First-principles data

Formula; Symmetry; Case; Theory; Remark; Result
AgRhP₂O₈; #12; -; PBEsol; -; "density of states within about 0.4 eV of the Fermi level 0.500 states/eV per atom; spin polarisation near the Fermi level -2.20 %; largest spin moment on one atom 0.137 μB"
Ta3MoSi2C6; P3m1; neutral Ta vacancy (site 1 of 3), 48-atom cell; HSE06; -; density of states within about 0.4 eV of the Fermi level 0.317 states/eV per atom
Cu₃CoY₄; #25; palladium at the copper position (Pd_Cu) (site 3 of 3), 1 out of 12; HSE06; -; density of states within about 0.4 eV of the Fermi level 0.633 states/eV per atom
Hf₃Sc₂YC₅N; #1; -; PBEsol; -; "density of states within about 0.4 eV of the Fermi level 0.374 states/eV per atom; energy of mixing from YSc2Hf3N6 and YSc2Hf3C6 in the C2/m structure -32.92 meV/atom"
ZrNbAl4; F-43m; -; optB88-vdW; -; density of states within about 0.4 eV of the Fermi level 0.426 states/eV per atom
TiGe₂ (titanium digermanide); #62; -; TPSS; -; density of states within about 0.4 eV of the Fermi level 0.363 states/eV per atom
Ca₈As₅S; #82; neutral calcium vacancy (V_Ca) (site 1 of 2), 28 atoms per supercell; PBEsol; doubtful: this method may have relaxed the cell to another structure than the given one; density of states within about 0.4 eV of the Fermi level 0.413 states/eV per atom
TaTi₂SiGe₅; #5; -; OFR2; -; density of states within about 0.4 eV of the Fermi level 0.340 states/eV per atom
In₂Cu₃PdZr₂; #115; -; HSE06; -; density of states within about 0.4 eV of the Fermi level 0.214 states/eV per atom
CaZnSn; F-43m; neutral Sn vacancy, 24-atom cell; HSE06; -; density of states within about 0.4 eV of the Fermi level 0.152 states/eV per atom
Pd₂Si (palladium silicide); #189; -; AM05; -; density of states within about 0.4 eV of the Fermi level 0.231 states/eV per atom
Zr2NbRh; P4/mmm; Ni substituting for Rh, 1 in 8; r2SCAN+rVV10; -; density of states within about 0.4 eV of the Fermi level 0.925 states/eV per atom